Computed values

According to r2SCAN meta-GGA, an interstitial hydrogen atom (H(i)) in Cu2O [Pn-3m] has a nearest-neighbour H–Cu distance, charge state +1 of 1.78 Å, a nearest-neighbour H–Cu distance, charge state 0 of 1.79 Å and a nearest-neighbour H–Cu distance, charge state -1 of 1.56 Å.